ωB97X-D3(BJ) predicts that gaseous TaCl4(NiPr2) (name: tetrachloro(diisopropylamido)tantalum) has a ∠(Cl–Ta–N)_max of 120 °.